{"formula": "TiNa₅Cl₈", "sg": "Cmmm", "xc": "r²SCAN+U+rVV10", "formation enthalpy [eV per atom]": -2.03}